DFT results

| crystal | symmetry | functional | calculated band gap [eV] |
|---|---|---|---|
| cubic Li11Pt5 intermetallic | Pm-3m, cubic | DFT (r2SCAN) | 0.00 |